Computed values

| Crystal | Symmetry | System | Theory | Result |
|---|---|---|---|---|
| CdIn4As4Se | R3m | - | LDA | volume 27.8 Å³ per atom |
| (11-20) MgCd2HgTe4 surface | R3m | 11.5 Å film | HSE06 | calculated smallest direct gap 1.872 eV |